We ran r2SCAN on Si9C8As (space group R3m) (far pair) and found that its lattice constant a is 9.509 Å, its lattice constant c is 15.49 Å and its shortest distance between the two As atoms is 5.063 Å.
When a substitutional N impurity at the O site (next to 2 Ge and 1 Sn) in ordered Sn0.5Ge0.5O2 (space group Cmmm) (1 of 16 replaced) is calculated with PBEsol, the lattice constant a is 6.473 Å, the lattice constant b is 6.590 Å, the lattice constant c is 3.066 Å, the mean distance from the doped site to its 3 nearest neighbours is 2.019 Å and the change in volume per atom is 0.968 %.
We ran rev-vdW-DF2 on a substitutional Zr impurity at the Bi site (site 1 of 2) in GeBi2Sb2Te7 (space group P3m1) (25% Zr substitution) and found that its lattice constant a is 4.299 Å, its lattice constant c is 24.01 Å, its mean distance from the doped site to its 6 nearest neighbours is 2.981 Å and its change in volume per atom is -1.410 %.
We ran PBE+D3(BJ) on a substitutional Br impurity at the Se site in NbWSe2Te2 (space group P-6m2) (1 of 8 replaced) and found that its lattice constant a is 3.413 Å, its lattice constant c is 13.40 Å, its mean distance from the doped site to its 3 nearest neighbours is 2.628 Å and its change in volume per atom is 0.003 %.
We ran PBE on MgCl2 (magnesium chloride) (space group P4_2/mnm) (at a (001) biaxial strain of -1%) and found that its lattice constant a is 5.954 Å and its lattice constant c is 3.760 Å.
When IrCu3Al5 intermetallic (space group Imm2) is calculated with PBEsol, the lattice constant a is 2.904 Å, the lattice constant b is 12.98 Å, the lattice constant c is 6.921 Å, the density is 6.588 g/cm³, the mean distance to the nearest neighbour is 2.469 Å and the shortest distance between two atoms is 2.437 Å.
When a substitutional Pb impurity at the Al site (site 1 of 2) in ordered In0.375Ga0.375Al0.25N (space group Cm) (1 of 4 replaced) is calculated with PBE, the lattice constant a is 22.72 Å, the lattice constant b is 3.368 Å, the lattice constant c is 5.859 Å, the mean distance from the doped site to its 4 nearest neighbours is 2.264 Å and the change in volume per atom is 4.074 %.
We ran PBE on a substitutional H impurity at the O site (site 4 of 4) in LaYNb2O8 (lanthanum yttrium niobium oxide) (space group C2) (1 of 16 replaced) and found that its lattice constant a is 7.125 Å, its lattice constant b is 11.34 Å, its lattice constant c is 5.167 Å, its mean distance from the doped site to its nearest neighbour is 1.922 Å and its change in volume per atom is -1.132 %.
When NiCuAl intermetallic (space group Imm2) is calculated with PBE, the lattice constant a is 2.747 Å, the lattice constant b is 3.302 Å, the lattice constant c is 8.066 Å, the density is 6.773 g/cm³, the mean distance to the nearest neighbour is 2.511 Å and the shortest distance between two atoms is 2.492 Å.
We ran PBEsol on a substitutional Si impurity at the P site (site 2 of 4) in Ca2SnP2Cl2 (space group Pm) (12.5% Si substitution) and found that its lattice constant a is 7.407 Å, its lattice constant b is 3.976 Å, its lattice constant c is 12.44 Å, its mean distance from the doped site to its nearest neighbour is 2.437 Å and its change in volume per atom is 0.878 %.
When a substitutional F impurity at the O site (site 2 of 4) in LaTaO4 (lanthanum tantalum oxide) (space group Cmc2_1) (1 of 16 replaced) is calculated with PBEsol, the lattice constant a is 3.944 Å, the lattice constant b is 14.80 Å, the lattice constant c is 5.572 Å, the mean distance from the doped site to its 2 nearest neighbours is 2.151 Å and the change in volume per atom is 0.348 %.
We ran LDA on GeSi3O8 (space group C2) and found that its lattice constant a is 6.932 Å, its lattice constant b is 6.920 Å and its lattice constant c is 6.811 Å.
When Ga5AlAs6 (space group Cm) is calculated with PBE, the lattice constant a is 7.057 Å, the lattice constant b is 12.22 Å, the lattice constant c is 7.057 Å and the β of the conventional cell is 109.5 °.
We ran LDA on ordered NiGe0.5Si0.5 (space group P2_1) and found that its lattice constant a is 4.546 Å, its lattice constant b is 4.475 Å, its lattice constant c is 4.561 Å, its density is 7.810 g/cm³, its mean distance to the nearest neighbour is 2.338 Å and its β of the conventional cell is 91.38 °.
When zincblende SnC is calculated with PBE, the lattice constant a is 5.079 Å.
When AlAs (aluminum arsenide) is calculated with PBEsol, the lattice constant a is 5.682 Å, the density is 3.691 g/cm³, the mean distance to the nearest neighbour is 2.460 Å and the mean distance from Al to its 4 nearest neighbours is 2.460 Å. When it is measured, a = 5.661 Å (zincblende, 298 K) and the density is 3.76 g/cm³ (cubic, 300 K).
When Sr2RuFeO6 (strontium ruthenium iron oxide) (space group Fm-3m) is calculated with PBE (remark: not the ground state), the lattice constant a is 7.883 Å.
We ran PBEsol on a substitutional Sb impurity at the Si site in spinel Ge2SiN4 (1 of 8 replaced) and found that its lattice constant a is 8.136 Å, its mean distance from the doped site to its 4 nearest neighbours is 1.993 Å and its change in volume per atom is 2.365 %.
We ran r2SCAN on Ga substituting for In in ZnCdIn4O8 (space group I-4m2) (1 in 8) and found that its lattice constant a is 6.380 Å, its lattice constant c is 9.009 Å, its mean distance from the doped site to its 6 nearest neighbours is 2.041 Å and its change in volume per atom is -2.380 %.
We ran PBE on a substitutional Al impurity at the In site (next to 3 P and 1 Sb) in ordered InP0.5As0.25Sb0.25 (space group R3m) (1 of 16 replaced) and found that its lattice constant a is 4.348 Å, its lattice constant c is 42.83 Å, its mean distance from the doped site to its 4 nearest neighbours is 2.549 Å and its change in volume per atom is -1.361 %.
When C substituting for P in Nb4As3P (space group Cm) (1 in 6) is calculated with r2SCAN, the lattice constant a is 12.15 Å, the lattice constant b is 3.419 Å, the lattice constant c is 6.823 Å, the mean distance from the doped site to its 6 nearest neighbours is 2.407 Å and the change in volume per atom is -0.992 %.
We ran r2SCAN on a substitutional Cl impurity at the Se site (site 2 of 5) in Cd6SSe5 (space group Cm) (20% Cl substitution) and found that its lattice constant a is 22.60 Å, its lattice constant b is 4.384 Å, its lattice constant c is 7.041 Å, its mean distance from the doped site to its 4 nearest neighbours is 2.767 Å and its change in volume per atom is 2.634 %.
When ordered InAs0.5Sb0.5 (space group P4mm) is calculated with PBE, the lattice constant a is 5.758 Å and the lattice constant c is 13.07 Å.
When a substitutional As impurity at the S site (site 1 of 6) in Cd5HgS6 (cadmium mercury sulfide) (space group P3m1) (1 of 18 replaced) is calculated with PBEsol, the lattice constant a is 4.127 Å, the lattice constant c is 20.32 Å, the mean distance from the doped site to its 4 nearest neighbours is 2.573 Å and the change in volume per atom is 0.635 %.